## pseudomorphic Zr on TiN(111) with a full monolayer of O on the next N sites, 3-layer film
r2SCAN+rVV10 results
remark: an idealized termination
work function: 4.45 eV
d<sub>min</sub>(first layer–O_sub): 2.33 Å
q<sub>Bader</sub> per atom (first layer): 0.63 e
size of the outermost atomic layer's Hirshfeld spin moment, per atom: 0.52 Bohr magnetons
d-band center of the top layer relative to the Fermi level: 1.66 eV

## free pair of neutral lithium and aluminum atoms, state: lowest found, energy reference: free atoms
scalar-relativistic LDA results
remark: not checked against measurements
E<sub>int</sub> at R = 1.2 Å: 7.882 eV
E<sub>int</sub> at R = 1.3 Å: 5.736 eV
E<sub>int</sub> at R = 1.4 Å: 4.113 eV
E<sub>int</sub> at R = 1.5 Å: 2.861 eV
E<sub>int</sub> at R = 1.6 Å: 1.896 eV
E<sub>int</sub> at R = 1.8 Å: 0.618 eV

## B-doped wurtzite Al<sub>0.67</sub>Sc<sub>0.33</sub>N with B on 8.33% of cation sites, (0001) film, +2% biaxial strain, one Al<sub>28</sub>Sc<sub>16</sub>B<sub>4</sub>N<sub>48</sub> SQS
DFT-r2SCAN results
remark: the same calculation in r2SCAN+rVV10 missed its lab check
squared thickness-mode coupling factor k_t²: 23.2 %

## gaseous CH2=NH, name: methanimine
CCSD(T)//ωB97X-D3(BJ) results
IP_vert: 10.71 eV
first adiabatic ionization energy: 9.90 eV

## gaseous TaMe⁻, quartet, anion of: methyltantalum
ωB97X-D3(BJ) results
Ta–C separation: 2.198 Å

## the reaction Al(C2H5)(dmap)* → Al(dmap)* + C2H5* on Al-terminated θ-CuAl2(001), dmap: 1-dimethylamino-2-propoxide
rev-vdW-DF2 results
remark: this method missed its lab check
activation barrier relative to the adsorbed reactant: 0.51 eV

## normal In-O bond near the amorphous SiO<sub>2</sub>/amorphous InGaZnO<sub>4</sub> interface (model 2), 0.4 Å into the amorphous SiO2 from interface 1, total charge 0, reaction: In-O + NH3 → In-NH2 + H-O
r2SCAN+rVV10 results
remark: one path at one site in one model; the bonds that change differ from those named; may include a change elsewhere in the stack; not checked against measurements
energy change from the isolated neutral site and gaseous NH<sub>3</sub> to the initial state: -0.84 eV
transition-state energy, E<sub>TS</sub>, with the bare neutral site and NH<sub>3</sub> in the gas phase as the energy zero: 2.26 eV
relative energy of the final state (zero: separated neutral site and NH<sub>3</sub> gas molecule): 1.87 eV

## a-GaZnO (Ga:Zn = 2:1), O atom (bonded to 3 Ga and 1 Zn at 1.85 to 2.28 Å), quenched, defect-free, sample ID 1
DFT-r2SCAN results
remark: such values missed their lab check; a learned potential made the glass
NQCC C_Q for ¹⁷O: -3.59 MHz
EFG asymmetry parameter η: 0.58

## interstitial H in amorphous In-Zn oxide (In:Zn = 1:1), 162-atom sample no. 5, Fermi level at the conduction band minimum, against ½H2
HISS results
remark: a learned potential made the glass; not checked against measurements
minimum formation energy among the sites for charge +1: -1.13 eV
E<sub>form</sub> at the most stable site (q = -1, hydride only for q = -1): 0.36 eV
minimum E<sub>form</sub> over sites (q = -1, hydroxyl next to 2 trapped electrons): 0.28 eV

## AlN(0001) with 75% of the surface Al atoms bearing NH<sub>2</sub> and 25% bearing NH<sub>3</sub>, tetrakis(ethylmethylamido)hafnium adsorbed, supercell area of 1.00 nm²
r2SCAN+rVV10 results
remark: crowded by its periodic images; the polar slab has an unscreened field
adsorption-induced change in cell dipole moment, positive with the positive end outward: -0.08 e Å
vibrational zero-point term in the adsorption energy: 0.03 eV
harmonic adsorption entropy at 250 °C and 1 bar: -230 J/(mol K)

## bromine-terminated silicon (100) in the 2×1 reconstruction (one Br at each end of every dimer), one impact of a neutral 35 eV Ar atom, incident along the normal, aimed at a point 0.1 Å from the highest Si atom, on a line that passes 0.77 Å from Br 2.1 Å above the top and 0.10 Å from Si at the top, slab at 0 K
r2SCAN+rVV10 on r2SCAN geometries results
remark: not checked against measurements; a longer run might end differently; one trajectory, not a mean
lasting change in total energy on going from the undisturbed target and free incident particle to the relaxed target plus any departed particles at rest: 2.32 eV

## Si2N2O in non-crystalline form, one Ne atom, at one cell's bottleneck, in a ring of 5 Si, 4 N and 1 O atoms, centred 1.61 Å from the nearest atom of the undisturbed glass, closest contact Ne to O 2.12 Å
transition-state theory on r2SCAN+rVV10 results
remark: not checked against measurements; a learned potential made the glass; uncertain by an order of magnitude or more; a real film may be far more permeable
log10 of that cell's dilute-gas permeability in mol/(m s Pa) at 25 °C: -61.1
log10 of that cell's dilute-gas permeability in mol/(m s Pa) at 200 °C: -43.6
log10 of that cell's dilute-gas permeability in mol/(m s Pa) at 400 °C: -34.7
log10 of that cell's dilute-gas permeability in mol/(m s Pa) at 900 °C: -25.7

## free-standing monolayer 1T-PtSe<sub>2</sub> with one Pt vacancy and one adsorbed Co atom, where the adatom comes to rest from above, 2D periodic sheet model with 47 atoms
r2SCAN+rVV10 results
remark: the spin state depends on the k-mesh
ε<sub>HOMO</sub> relative to E<sub>vac</sub> on the atom's side: -4.89 eV
lowest unoccupied molecular orbital (LUMO) energy with respect to the vacuum on the atom's side of the sheet: -4.53 eV

## cubic Y2O3 in Ia-3, H on O's site
DFT-r2SCAN results
unpaired-electron count n<sub>unp</sub> at a net charge of +1: 0.0
unpaired-electron count n<sub>unp</sub> at a net charge of 0: 1
unpaired-electron count n<sub>unp</sub> at a net charge of -1: 0.0

## defect of charge +2 consisting of holes self-trapped as a peroxide in a loosely packed amorphous InGaZnO<sub>4</sub> network of density 4.75 g/cm³, arithmetic mean over sites at the VB maximum, E<sub>C</sub> − E<sub>F</sub> = 0, reference: pristine film
HISS results
remark: a learned potential made the glass; not checked against measurements, and a related check on crystals missed
defect formation energy E^f[X^q] for q = +2: 4.63 eV

## TiO<sub>2</sub> in its rutile form, (110) film strained 25% of the way to the lattice of SnO2, space group Ima2, the ideal rutile cell's axes a ≤ b
DFT-PBEsol results
remark: not checked against measurements; functionals disagree on whether it's polar; undoped rutile TiO2 comes out much too soft
mean Ti polar displacement along the a axis: 0.000 Å
average polar displacement of Ti along b: 0.000 Å
mean Ti polar displacement along the c axis: 0.108 Å

## alpha-quartz SiO<sub>2</sub>, C<sub>Si</sub>-K<sub>i</sub> pair, charge 0, C1 symmetry, local vibrational mode: the 2nd highest of 3, in a phonon gap
RPBE at r2SCAN's lattice results
remark: its lab check passed, but had no case like this
harmonic wavenumber ν̃: 991 cm-1

## adsorbed SiCl on the (111) surface of platinum, A = 1.29 nm²
rev-vdW-DF2 results
adlayer energy of formation normalized per adsorbate, 0.8 adsorbates per nm², reference gases SiH<sub>4</sub>, HCl and H<sub>2</sub>: -3.26 eV
adlayer energy of formation normalized per adsorbate, 3.1 adsorbates per nm², reference gases SiH<sub>4</sub>, HCl and H<sub>2</sub>: -3.14 eV
adlayer energy of formation normalized per adsorbate, 6.2 adsorbates per nm², reference gases SiH<sub>4</sub>, HCl and H<sub>2</sub>: -3.04 eV
adlayer energy of formation normalized per adsorbate, 7.0 adsorbates per nm², reference gases SiH<sub>4</sub>, HCl and H<sub>2</sub>: -2.97 eV

## near-interface O vacancy in Si<sub>4</sub>O<sub>5</sub>N<sub>2</sub>/Si(001), 2.7 Å deep in the a-Si<sub>4</sub>O<sub>5</sub>N<sub>2</sub> layer measured from interface 2, bonded to 2 Si
DFT-r2SCAN results
remark: one site in one model; one charge is only metastable; a lower state of another sort isn't counted; the same calculation in HSE06 missed its lab check
E(+2/+1) − E<sub>V</sub>, with E<sub>V</sub> of Si: -0.73 eV
E(+2/0) − E<sub>V</sub>, with E<sub>V</sub> of Si: -0.76 eV

## Ti<sub>3</sub>Rh<sub>2</sub>In<sub>3</sub> in P-62m, no. 189, r2SCAN-relaxed structure
DFT-PBEsol results
(ρ₀λ)_a, constant mean free path: 37.2 ×10⁻¹⁶ Ω m²
ρ₀λ product along c (constant mean free path approximation): 15.7 ×10⁻¹⁶ Ω m²
resistivity-mean free path product ρλ in the constant-λ approximation (from the orientationally averaged conductivity): 25.6 ×10⁻¹⁶ Ω m²

## argutite (GeO<sub>2</sub>), C<sub>O</sub> defect, Δμ<sub>i</sub> = 0 for all elements, relative to the elemental phases
rev-vdW-DF2 with HSE06 band edges results
remark: not checked against measurements
ΔH<sub>f</sub> (E<sub>F</sub> = E<sub>VBM</sub> + E<sub>g</sub>/2): 7.42 eV
q minimizing the formation energy E<sub>f</sub>(q) at E<sub>F</sub> = E<sub>g</sub>/2 above the VBM: 0.00 e

## the gas-phase reaction GeF4(SMe2) → GeF4 + Me2S
CCSD(T)//PBE0-D3(BJ) results
remark: not checked against measurements
bond dissociation energy at 298 K (as an enthalpy): 35.5 kJ mol⁻¹

## β-Si<sub>3</sub>N<sub>4</sub>, Au<sub>Si</sub> defect, charge +1, spin 1, about C1 symmetry, nucleus: Si with 4 N at 1.70 to 1.77 Å, 1.77 Å from the atom with the most spin
r2SCAN on HSE06 geometries results
spin density integrated over the atom's Voronoi cell: 0.001 electrons

## Rh(001)/P4mm-BaTiO<sub>3</sub>(001)/Rh(001) junction in short circuit, 16 cation planes thick, ending in TiO2 below and BaO above, fcc Rh strained to fit the film, abrupt single-domain model, polarized toward the top interface
spin-polarized r2SCAN+rVV10 on geometries relaxed without spin results
remark: the same calculation in HSE06 missed its lab check
electron barrier height for polarization directed away from the interface: 0.44 eV
Schottky barrier for electrons Φ<sub>Bn</sub> (P toward the contact): 0.76 eV
p-type SBH (polarization away from the interface): 1.79 eV
hole barrier Φ<sub>h</sub> at the interface with positive bound polarization charge: 1.47 eV

## amorphous InGaZnO_x (In/Ga/Zn molar ratio 3/1/2), O atom (neighbours In at 2.06 Å (which has 5 O), In at 2.07 Å (4 O), In at 2.19 Å (6 O); 2.23 Å from the defect) at an O vacancy (charge +1; the missing O was bonded to 2 In and 1 Ga; nearest metals Ga at 1.7 Å, In at 2.1 Å, In at 2.4 Å, Ga at 3.4 Å and Zn at 3.5 Å)
DFT-r2SCAN results
remark: a learned potential made the glass; this form is never the stable one in HSE06
l = 0 component of the spin population in the atom's PAW augmentation sphere: 0.005 electrons
p-orbital spin population in the atom's PAW sphere: 0.054 electrons

## reaction Ti(N(CH3)2)4* → Ti(N(CH3)2)3* + N(CH3)2* on Si-terminated C54-TiSi2(111) precovered with 8.8 Si per nm², A = 1.82 nm²
r2SCAN+rVV10//rev-vdW-DF2 results
remark: the same calculation in rev-vdW-DF2 missed its lab check on clean surfaces' barriers; the barrier may be far too high, as the path may not begin at the reactant's lowest pose; the search may have missed a lower arrangement of the layer; the clean surface was searched harder than the layer; DFT didn't follow the whole path; it binds differently on the clean surface; the clean surface's cell may differ in width
coverage-induced shift of the transition-state energy from its clean-surface value, both relative to the gas phase: 0.84 eV

## free-standing (010) slab of polar orthorhombic (Pca21) ZrO<sub>2</sub> with 2 cation layers, c as the polar axis, uptake of 2 H<sub>2</sub>O per surface in a 27 Å² cell
r2SCAN on r2SCAN+rVV10 geometries results
remark: not checked against measurements
energy with respect to the bulk monoclinic (P21/c) phase and isolated H<sub>2</sub>O at 0 K: -55.2 meV per cation
energy of the parent bulk crystal relative to the bulk monoclinic (P21/c) phase: 50.0 meV per cation

## Hf<sub>2</sub>Al in I4/mcm, no. 140
optB88-vdW//rev-vdW-DF2 results
formation enthalpy: -0.26 eV/atom

## bare (110) face of tungsten, reaction Hf(NMe2)4 → C8H23HfN4* + H* (by C-H scission; Hf(NMe2)4 = tetrakis(dimethylamido)hafnium) at a full inhibitor layer of butylphosphonic acid (bound by BuPO3H2 → PC4H10O3* + ½ H2; 5.4 per nm²), 10 Pa gas pressure, 1.48 nm² cell
transition-state theory on r2SCAN+rVV10 results
remark: not checked against measurements; a structure isn't fully relaxed; from a constrained structure, not a true saddle; with estimated vibrations
log₁₀ of the Arrhenius prefactor for the surface reaction starting from the adsorbed state, in s⁻¹, at 250 °C: 8.5
log10(k/s⁻¹) from the adsorbed state at 250 °C: -68.7

## unsaturated Si bond with three Si back-bonds near the SiO<sub>2</sub>/Si<sub>0.75</sub>Ge<sub>0.25</sub>(001) interface, Si<sub>0.75</sub>Ge<sub>0.25</sub> being strained to Si, 0.8 Å into the Si0.75Ge0.25 from interface 2, total charge +1, reaction: Si-H + H on an anion → bare Si + H2
HISS results
remark: one path at one site in one model; the H2 is bound to the site; the reactants have a lower arrangement; the same calculation in HSE06 missed its lab check
E<sub>IS</sub> relative to isolated DB⁰ + H<sub>2</sub>(g) + h⁺ at the Si<sub>0.75</sub>Ge<sub>0.25</sub> VBM: 0.16 eV

## adsorbate-free Co (0001) facet, O atom (bonded to C, and to 2 Co of the surface) of intact adsorbed acetic acid, adsorbed at an areal density of 1.19/nm²
r2SCAN on r2SCAN+rVV10 geometries results
Bader effective charge of oxygen in the ground state: -1.26 e
final-state Bader charge of O, including the core-hole charge: -0.80 e
extra electrons in the adsorbate's Bader volumes with the core hole relative to the ground state (overestimate of charge transfer): 0.76

## gas-phase reaction SnCl3(O2CH) → SnHCl3 + CO2
transition-state theory on PBE0-D3(BJ) results
remark: not checked against measurements
common logarithm of the unimolecular rate coefficient in the high-pressure limit (s⁻¹), 200 °C: -4.7
common logarithm of the unimolecular rate coefficient in the high-pressure limit (s⁻¹), 300 °C: -1.5
common logarithm of the unimolecular rate coefficient in the high-pressure limit (s⁻¹), 400 °C: 0.7